{"formula": "ZrN", "sg": "P-6m2, No. 187", "xc": "PET-OMAD-S (machine-learned potential)", "Voigt–Reuss–Hill shear modulus [GPa]": 112.1, "Young's modulus E in the Hill approximation [GPa]": 287.9, "second-order elastic constant C11 [GPa]": 378.1, "second-order elastic constant C12 [GPa]": 130.5, "second-order elastic constant C13 [GPa]": 116.8, "second-order elastic constant C33 [GPa]": 540.1, "measured": "ZrN (Fm-3m): shear modulus 160 GPa; ZrN (fcc, Fm-3m): Young's modulus 510 GPa"}